Simulation summary

Ti3Al (P63/mmc), random vacancies on the Ti sublattice, 6.2 per 100 lattice sites, or 8% of the Ti sites, atoms at rest, averaged over directions by LDA + Kubo-Greenwood on PBEsol geometries (remark: not checked against measurements; unreliable and perhaps mostly an artifact, as the method gives even the perfect crystal a sizable resistivity; the host has few or slow carriers, so it may be off severalfold) → residual resistivity 176 μΩ cm, residual resistivity per defect concentration 28 μΩ cm per % of sites
RuAl (Pm-3m), randomly placed Mo atoms on Al sites, 11.8 per 100 lattice sites, or 24% of the Al sites, atoms at rest, averaged over directions by PBEsol + Kubo-Greenwood (remark: not checked against measurements) → residual resistivity 135 μΩ cm, residual resistivity per defect concentration 11 μΩ cm per % of sites
Ta (Im-3m), randomly located hydrogen interstitial defects (H_i), 6.0 per 100 lattice sites, atoms at rest, averaged over directions by r²SCAN + Kubo-Greenwood on PBEsol geometries (remark: not checked against measurements) → residual resistivity 4.2 μΩ cm, residual resistivity per defect concentration 0.70 μΩ cm per % of sites
W (Im-3m), randomly located carbon interstitial defects (C_i), 12.0 per 100 lattice sites, atoms at rest, averaged over directions by r²SCAN + Kubo-Greenwood on PBEsol geometries (remark: not checked against measurements; spin-orbit coupling, which is left out, would probably raise it) → residual resistivity 64.4 μΩ cm, residual resistivity per defect concentration 5.4 μΩ cm per % of sites
NiSi (Pnma), randomly placed Ge atoms on Si sites, 6.2 per 100 lattice sites, or 12% of the Si sites, atoms at rest, averaged over directions by LDA + Kubo-Greenwood on PBEsol geometries (remark: not checked against measurements; the extrapolation to zero broadening is over 20% unsure; may be somewhat high, as the method gives the perfect crystal a resistivity too) → residual resistivity 3.5 μΩ cm, residual resistivity per defect concentration 0.56 μΩ cm per % of sites
TiC (Fm-3m), randomly placed Cl atoms on C sites, 5.8 per 100 lattice sites, or 12% of the C sites, atoms at rest, averaged over directions by r²SCAN + Kubo-Greenwood on PBEsol geometries (remark: not checked against measurements) → residual resistivity 99.8 μΩ cm, residual resistivity per defect concentration 17 μΩ cm per % of sites
W5Si3 (I4/mcm), randomly placed Si atoms on W sites, 6.2 per 100 lattice sites, or 10% of the W sites, atoms at rest, averaged over directions by LDA + Kubo-Greenwood on PBEsol geometries (remark: not checked against measurements; spin-orbit coupling, which is left out, would probably raise it) → residual resistivity 133 μΩ cm, residual resistivity per defect concentration 21 μΩ cm per % of sites
ZrSi2 in amorphous form, melt-quenched, atoms at rest by PBEsol + Kubo-Greenwood (remark: the same calculation in r2SCAN missed its lab check on glasses; such Si-rich glasses come out far too low; a learned potential made the glass) → residual resistivity 156 μΩ cm
TaC (Fm-3m), chlorine atoms randomly occupying carbon lattice sites, 5.8 per 100 lattice sites, or 12% of the C sites, atoms at rest, averaged over directions by PBEsol + Kubo-Greenwood (remark: not checked against measurements) → residual resistivity 75.3 μΩ cm, residual resistivity per defect concentration 13 μΩ cm per % of sites
Al3Ti (I4/mmm), antisite disorder, D022 structure, long-range order parameter 0.00, where 1 is ordered and 0 random, atoms at rest, averaged over directions by PBEsol + Kubo-Greenwood (remark: not checked against measurements; a cell changed shape, which a film might not allow) → residual resistivity 113 μΩ cm
RhSi (Pnma), random vacancies on the Rh sublattice, 12.0 per 100 lattice sites, or 24% of the Rh sites, atoms at rest, averaged over directions by PBEsol + Kubo-Greenwood (remark: not checked against measurements; the true value may be far higher, owing to localization; the host has few or slow carriers, so it may be off severalfold) → residual resistivity 320 μΩ cm, residual resistivity per defect concentration 27 μΩ cm per % of sites
Ir35Si65 in amorphous form, melt-quenched, atoms at rest by PBEsol + Kubo-Greenwood (remark: the same calculation in r2SCAN missed its lab check on glasses; the true value may be far higher, owing to localization; such Si-rich glasses come out far too low; a learned potential made the glass) → residual resistivity 408 μΩ cm